Calculated properties

According to rev-vdW-DF2, the reaction H2O* → OH* + H* on Mo(110) precovered with 6.2 I per nm² (1.12 nm² cell) (remark: this method missed its lab check on clean surfaces' barriers; any barrier to entering the layer is left out) has an apparent activation energy relative to the gas-phase reactant of 0.12 eV.
At the rev-vdW-DF2 level, the reaction Ru(Me-amd)2(CO)2* → Ru(CH3NC(CH3)NCH2)(Me-amd)(CO)2* + H* on Al-terminated RuAl(100) precovered with 1.9 Me-amd per nm² (1.61 nm² cell, Me-amd: N,N'-dimethylacetamidinate) (remark: this method missed its lab check on clean surfaces' barriers; any barrier to entering the layer is left out) shows an apparent activation energy relative to the gas-phase reactant of -0.61 eV.
According to RPBE//rev-vdW-DF2, the formation of acac* and Si(CH3)3* from Si(CH3)3(OC(CH3)(CHC(CH3)(O)))* on the (111) surface of nickel (acac: acetylacetonate) has an apparent activation energy relative to the gas-phase reactant of 2.12 eV.
According to RPBE//rev-vdW-DF2, the reaction SiH3Cl* → SiH3* + Cl* on Si-terminated CoSi2(111) precovered with 2.7 Me-amd per nm² (1.49 nm² cell, Me-amd: N,N'-dimethylacetamidinate) (remark: the layer has a lower arrangement that the search missed; any barrier to entering the layer is left out; the saddle is mainly another motion than the bond's breaking) has an apparent activation energy relative to the gas-phase reactant of 1.70 eV.
According to optB88-vdW//rev-vdW-DF2, the reaction MoO2Br2* → MoOBr2* + O* on Si-terminated tetragonal MoSi2(112) precovered with 4.0 N(CH3)2 per nm² (slab area 1.24 × 10⁻¹⁴ cm² per cell) (remark: the same calculation in rev-vdW-DF2 missed its lab check on clean surfaces' barriers; the surface itself rearranges; any barrier to entering the layer is left out) has an apparent activation energy relative to the gas-phase reactant of -2.40 eV.
At the RPBE//rev-vdW-DF2 level, the reaction Ni(CH2CHCH2)(Cp)* → Ni(CH2CCH2)(Cp)* + H* on Ni-terminated δ-Ni2Si(100) (axes b < a < c) precovered with 22.9 Ni per nm² (slab area 1.05 × 10⁻¹⁴ cm² per cell) (remark: the program warned about an electronic state) shows an apparent activation energy relative to the gas-phase reactant of -0.50 eV and a coverage-induced shift of the transition-state energy from its clean-surface value, both relative to the gas phase of -0.89 eV.
According to r2SCAN+rVV10//rev-vdW-DF2, the reaction Ru(C6H6)(chd)* → Ru(chd)* + C6H6* on Ru(10-15) precovered with 5.9 CO per nm² (1.69 nm² cell, chd: 1,3-cyclohexadiene) (remark: the same calculation in rev-vdW-DF2 missed its lab check on clean surfaces' barriers; the barrier may be too high, as the path starts above the reactants' lowest state; any barrier to entering the layer is left out) has an apparent activation energy relative to the gas-phase reactant of -3.94 eV.
According to RPBE//rev-vdW-DF2, SiF3N(CH3)2(ads) → SiF2N(CH3)2(ads) + F(ads) on clean Si-terminated ZrSi2(021), axes c < a < b has an apparent activation energy relative to the gas-phase reactant of 0.90 eV.
At the rev-vdW-DF2 level, the reaction Rh(C2H4)2(acac)* → Rh(C2H4)2* + acac* on Rh(211) precovered with 1.7 acac per nm² (1.78 nm² cell, acac: acetylacetonate) (remark: this method missed its lab check on clean surfaces' barriers; a lower path may have been missed; any barrier to entering the layer is left out; DFT didn't follow the whole path) shows an apparent activation energy relative to the gas-phase reactant of -0.81 eV.
At the r2SCAN+rVV10//rev-vdW-DF2 level, the elementary step Al(C2H5)3* → Al(C2H5)2* + C2H5* on θ-CuAl2(001) (Al termination) precovered with 2.2 hexafluoroacetylacetonate (hfac) per nm² (1.83 nm² cell, hfac: hexafluoroacetylacetonate) (remark: the same calculation in rev-vdW-DF2 missed its lab check on clean surfaces' barriers; the barrier may be too high, as the path starts above the reactants' lowest state; the surface itself rearranges; counts from the reactant's rearranged layer; the top may be too high, as its layer is in a higher form than the reactant's; the search may have missed a lower arrangement of the layer; any barrier to entering the layer is left out; only an estimate, as no saddle converged) shows an apparent activation energy relative to the gas-phase reactant of -0.40 eV.
According to optB88-vdW//rev-vdW-DF2, CH3CH2I(a) → CH2CH2I(a) + H(a) on Ir(111) precovered with 1.9 hexafluoroacetylacetonato ligands/nm² (1.61 nm² cell, hfac: hexafluoroacetylacetonate) (remark: the same calculation in rev-vdW-DF2 missed its lab check on clean surfaces' barriers; any barrier to entering the layer is left out) has an apparent activation energy relative to the gas-phase reactant of -0.47 eV.
At the rev-vdW-DF2 level, the reaction Pt(CH3)2(CO)2* → Pt(CH3)(CO)2* + CH3* on Si-terminated PtSi(011) (axes b < a < c) precovered with 2.5 H per nm² (slab area 1.58 × 10⁻¹⁴ cm² per cell) (remark: this method missed its lab check on clean surfaces' barriers) shows an apparent activation energy relative to the gas-phase reactant of -1.16 eV and a coverage-induced shift of the transition-state energy from its clean-surface value, both relative to the gas phase of -0.11 eV.